At the r2SCAN molecular dynamics level, the recoil ejection of HfF3 from the surface of a-HfO2 dosed with 15.1 HF per nm², starting from the bare surface (surface-normal impulse toward the vacuum on all of HfF3, linked to the slab by 3 Hf–F bonds, its Hf located 1.54 Å below the uppermost atom, 1.19 nm² cell at 0 K) (remark: not checked against measurements; a learned potential made the glass) shows an outward kinetic energy left to the HfF5 once it has escaped (estimated after a recoil of 15.7 eV) of 1.25 eV.